## reaction IrCp(CO)2* → Ir(CO)2* + (Cp)* on Ir(111) precovered with 1.2 (Cp) per nm², 1.61 nm² cell
harmonic transition-state theory on rev-vdW-DF2 results
remark: this method missed its lab check on clean surfaces' barriers; an adsorbate's ring lies on the surface, and has nearly left its metal; may be too fast, as any rise to the separated fragments isn't counted
log10 of the forward rate constant in s⁻¹ at 200 °C: 8.6
log10 of the forward rate constant in s⁻¹ at 300 °C: 9.5
log10 of the forward rate constant in s⁻¹ at 400 °C: 10.1